Simulation summary

Formula  Case  Theory  Remark  Result
Si  nearest-neighbor C_Si–V_Si pair, +1 charge state, S = 1/2, near-C3v symmetry  DD-PBE0 on HSE06 geometries  sensitive to the k-mesh  net spin on all the C atoms 0.45 electrons; net spin on all the Si atoms 0.55 electrons
one Cr atom on free-standing pristine monolayer 1T-TiS2  -  r2SCAN+rVV10  this method missed its lab check  binding energy (at its deepest site, against the free atom, positive if bound) 3.27 eV; energy relative to the free atom (at the transition state for passing through) -1.04 eV; energy relative to bulk Cr (at its deepest site) 0.48 eV; energy relative to bulk Cr (at the transition state for passing through) 2.71 eV